DFT results

H-decorated V_Ga near the Al$_{2}$O$_{3}$/GaN(0001) interface, 3.4 Å from the Al$_{2}$O$_{3}$/Ga-face GaN(0001) interface (interface 1), on the GaN side by r2SCAN (remark: one site in one model; the defect moves or rebonds away from this site; includes a wider rearrangement of the stack; not checked against measurements) => passivation reaction energy relative to H$_{2}$ molecules, with the Fermi level at GaN midgap (negative if exothermic) -2.31 eV
Ge(111) with every top Ge atom bearing a single H, etch step (*Ge)3Ge(NH2) + HF(g) → (*Ge)2GeF(NH2) + *GeH (HF breaking the Ge-Ge back bond), A = 1.25 nm² per surface cell by r²SCAN+rVV10 (remark: this method missed its lab check on barriers; a higher saddle may lie on the way; a lower path may exist) => intrinsic activation energy (relative to the adsorbed reactant) 2.32 eV, TS energy relative to separated reactants 1.64 eV, E$_{a}$,rev 1.26 eV
the reaction Hf(CH3NCH2)* → Hf* + CH3NCH2* on Si-terminated HfSi(210) (axes b < c < a) by rev-vdW-DF2 (remark: the saddle has no imaginary mode on a rigid slab) => d$_{TS}$(Hf-N), breaking bond 3.95 Å, net Bader charge on the adsorbate in the activated complex -0.75 e, change in forward activation energy on including zero-point energy -0.01 eV
4H-silicon carbide, ($\mathrm{Mg_{Si}}$–$\mathrm{P_{Si}}$) defect complex, 4H polytype, charge 0, spin 1/2, on the quasi-cubic site of Si and the quasi-cubic site of Si, about C1 symmetry, nucleus: Si with 4 C at 1.87 to 1.89 Å, 1.87 Å from the atom with the most spin by DD-PBE0 on HSE06 geometries => Voronoi spin population of the atom 0.007 electrons
TiSi (space group Pnma), Mn migration by the interstitial mechanism, axes b < c < a by r2SCAN => q$_{Bader}$(Mn) at the transition state -0.61 e, μ(Mn) at the transition state 1.03 μB, defect relaxation volume in the saddle-point configuration 16.6 Å^3, d$_{min}$(Mn-Ti) at the TS 1.88 Å, d$_{min}$(Mn-Si) at the TS 2.17 Å
tungsten mononitride (space group No. 221), Cl interstitial migration, resting state: Cl_N + kicked-out N by r²SCAN + harmonic transition-state theory (remark: not checked against measurements; the lowest interstitial has a host atom off its site, which may take a high barrier to reach; in the undisturbed crystal it would dissolve less, bind to vacancies much more strongly and perhaps move faster; one saddle of the network is mostly a move of host atoms, with an assumed prefactor; a lower path may have been missed) => base-10 logarithm of the diffusivity D (m²/s) at 100 °C -85.2, base-10 logarithm of the diffusivity D (m²/s) at 400 °C -50.8, base-10 logarithm of the diffusivity D (m²/s) at 800 °C -34.8, Arrhenius activation energy E$_{a}$ of diffusion at 400 °C 5.72 eV, log10 of the diffusion pre-exponential factor D$_{0}$ (m²/s) at 400 °C -8.0
bare m-HfO$_{2}$($\bar{1}$11) surface, recoil ejection of O from the surface, O recoil perpendicular to and away from the surface, site 1.94 Å below the outermost atom, 4 O–Hf surface bonds, cell area 1.31 nm², 0 K by r2SCAN => mean O–Hf anchoring bond length, pre-kick 2.17 Å, pre-kick Bader charge of the kicked O -1.34 e, average net atomic charge (Bader) per Hf atom bonded to it before the recoil is applied 2.61 e
carbon (space group No. 227), substitutional vanadium impurity, charge +1, atom: C with 4 C at 1.53 to 1.57 Å and 1 V at 2.15 Å, 2.2 Å from the defect by r²SCAN ΔSCF (remark: such values missed their lab check; one k-point can split like atoms by about 0.3 eV) => C 1s binding energy shift with respect to the pristine bulk 1.39 eV, initial-state component of the carbon 1s XPS chemical shift, referenced to the defect-free host 1.58 eV, final-state relaxation contribution to the C 1s BE shift from the perfect-lattice value -0.19 eV
hexagonal lanthanum(III) oxide (space group No. 164), ($\mathrm{Hf_{La}}$–$\mathrm{Hf_{La}}$) defect complex, charge +1, spin 1/2, about C1 symmetry, nucleus: La with 7 O at 2.38 to 2.73 Å, 3.99 Å from the atom with the most spin by r²SCAN on HSE06 geometries (remark: this charge is never the stable one; the isotropic part lacks core polarization) => isotropic HFCC for lanthanum-139 21.4 MHz, ¹³⁹La dipolar hyperfine term A$_{dip}$ (A∥ = A$_{iso}$ + 2A_dip) -0.47 MHz
initially bare Cu(111), then modified (added N: 4.6 per nm²), recoil ejection of CuN from the surface, kick along the outward normal to the group CuN as a whole with ligands that it shared with its neighbours, which has 8 Cu-Cu, 1 Cu-N and 3 N-Cu bonds to the surface and whose Cu lies 0.27 Å below the highest atom, 0.66 nm² cell at 0 K, one trajectory after a recoil of 8.228 eV, the departing fragment being the kicked atoms with any ligands that hung on them, less any that have broken away by r²SCAN molecular dynamics => force opposing the fragment's departure at 148.95 fs 1.78 eV/Å, force opposing the fragment's departure at 174.22 fs 0.14 eV/Å, force opposing the fragment's departure at 177.02 fs 0.12 eV/Å
zircon-type hafnium orthosilicate, vanadium-for-Hf substitution by DD-RSH-CAM (remark: less sure for a partly filled d or f shell; a charge may not be stable; the carriers may be the host's own; this method missed its lab check) => charge-state transition level (-2/-3) referenced to the VBM 8.71 eV, charge-state transition level (-2/-3) under the CBM 0.18 eV
N absorbed interstitially just beneath the CoSi(100) surface with Co/Si termination, most favorable subsurface site in the 2.15–4.3 Å depth range for the most weakly adsorbed atom at a coverage of 10.3 N atoms per nm² (8 per supercell), the rest left on the surface by rev-vdW-DF2 (remark: a whole plane shifted sideways, so it may depend on the slab's size; metastable, as a structure with a displaced host atom lies over 1 eV lower) => N vib. freq. (fixed host, min. of 3 modes) 429 cm^-1, second lowest of the three N normal-mode frequencies in a rigid host 535 cm^-1, N vib. freq. (fixed host, max. of 3 modes) 667 cm^-1